1. bare AlN(10-10), ordered monolayer of the sulfonic acid C8H18O3S (R-SO3H → RSO3* + H*, R = octyl, H* on a surface anion), 2.59 molecules per nm², 2 per cell: rev-vdW-DF2 (remark: this kind of calculation missed its lab check) monolayer thickness (top atom of the uncoated surface to top atom of the molecules, excluding H) 7.6 angstrom
2. unmodified WO3(001) in the monoclinic phase, ordered monolayer of the thiol C6HF5S (R-SH → RS* + H*, R = pentafluorophenyl, H* on a surface anion), grafting density 1.84 molecules/nm², 1 per simulation cell: rev-vdW-DF2 (remark: this kind of calculation missed its lab check; protons moved, so the layer isn't quite the equation's product) monolayer thickness (top atom of the uncoated surface to top atom of the molecules, excluding H) 3.7 angstrom
3. (111) face of bare iridium, ordered monolayer of the carboxylic acid C7H5F9O2 (R-COOH → RCOO* + ½ H2, R = 1H,1H,2H,2H-perfluorohexyl), grafting density 2.62 molecules/nm², 1 per simulation cell: rev-vdW-DF2 (remark: this kind of calculation missed its lab check) monolayer thickness (top atom of the uncoated surface to top atom of the molecules, excluding H) 8.5 angstrom
4. (111) face of bare rhodium, ordered monolayer of the thiol C7H8S (R-SH → RS* + ½ H2, R = benzyl), grafting density 4.02 molecules/nm², 2 per simulation cell: rev-vdW-DF2 (remark: this kind of calculation missed its lab check) monolayer thickness (top atom of the uncoated surface to top atom of the molecules, excluding H) 6.5 angstrom